Calculated properties

Al$_{4}$Si$_{2}$C$_{5}$ [R$\bar{3}$m, No. 166] was studied in r2SCAN, where its calculated band gap equals 1.34 eV. Within GW (G₀W₀@r2SCAN), Al$_{2}$BeC$_{2}$ [R3m, No. 160] is found to have a calculated band gap of 1.85 eV. Within HSE06, VCs$_{2}$Se$_{3}$ [Cmcm, No. 63] is found to have a calculated band gap of 1.40 eV. Cu3Ge15O26 [Pm] was studied in r2SCAN, where its calculated band gap equals 0.00 eV. α-AlF$_{3}$ [R$\bar{3}$c, No. 167] was studied in DD-r2SCANH, where its calculated band gap equals 14.99 eV. Measurements on it find a band gap of 11.0 eV (approximate value). orthorhombic ZnSnN2 [Pna21] was studied in r2SCAN, where its calculated band gap equals 0.54 eV. Within HSE06, ZnNa$_{6}$O$_{4}$ [P6$_{3}$mc, No. 186] is found to have a calculated band gap of 3.18 eV. Within r2SCAN+rVV10, BiSbAs [P$\bar{3}$m1, No. 164] is found to have a calculated band gap of 0.00 eV. Within HSE06+D3, TaNaSiO$_{5}$ [C2/c, No. 15] is found to have a calculated band gap of 5.57 eV. SiS2F12 [R-3] was studied in HSE06+D3, where its calculated band gap equals 7.28 eV. BeYSiN$_{3}$ [Cc, No. 9] was studied in HSE06, where its calculated band gap equals 2.84 eV. BeTe [P63mc] was studied in evGW0, where its calculated band gap equals 3.52 eV. In the lab, BeTe (F-43m) shows a band gap of 2.8 eV (indirect). GaScO$_{3}$ [I$\bar{4}$m2, No. 119] was studied in DD-RSH-CAM with spin-orbit coupling, where its calculated band gap equals 5.40 eV. Within HSE06, Ta$_{7}$LaO$_{19}$ [P$\bar{6}$c2, No. 188] is found to have a calculated band gap of 4.72 eV. Within r2SCAN+U, VMg$_{4}$O$_{5}$ [R$\bar{3}$m, No. 166] is found to have a calculated band gap of 1.98 eV. zinc blende BSb was studied in HSE06 with spin-orbit coupling, where its calculated band gap equals 1.12 eV.